Simulation summary

r2SCAN meta-GGA predicts that Sr3Pd4Si2 (C2/m) has a stiffness coefficient c<sub>44</sub> of 26.8 GPa, a stiffness coefficient c<sub>55</sub> of 23.1 GPa, a stiffness coefficient c<sub>66</sub> of 12.6 GPa, a stiffness coefficient c<sub>15</sub> of -6.0 GPa, a stiffness coefficient c<sub>25</sub> of -9.9 GPa and a stiffness coefficient c<sub>35</sub> of 5.0 GPa. r2SCAN meta-GGA predicts that palladium has a log-log slope of magnetic moment versus volume of 0.55 and a bulk modulus of elasticity of 183 GPa. When it is measured, the bulk modulus is 176 GPa (polycrystal).